Calculated properties

Zn₂SnO₄ (P₄₁₂₂) doped with Zr on 3.12% of the Zn sites (7.7×10²⁰ cm⁻³), periodic array of neutral dopants, site beside 6 O, at the undoped r2SCAN lattice, a competing form, moved to the site beside 4 O, site symmetry 2 / r²SCAN (remark: not checked against measurements) / energy difference from the preferred form (site symmetry 2) 0.26 eV / average Zr nearest-neighbor distance 1.977 Å / min. NN distance of Zr 1.963 Å / largest distance from Zr to a nearest neighbor 1.990 Å / shift of Zr away from its nominal lattice site 0.00 Å